Computed values

formula	case	functional	remark	length of the new C-Al bond in the product [Å]
fluorinated (0001)-oriented alpha-phase Al2O3, fluorine areal density 10.2×10¹⁴ cm⁻²	ligand transfer F* + Zn(CH3)2 → CH3* + ZnF(CH3), which hands CH3 to a top Al atom (originally bonded to 2 O and 2 F), 1.37 nm² cell	r2SCAN+rVV10	the starting site has a lower form	1.91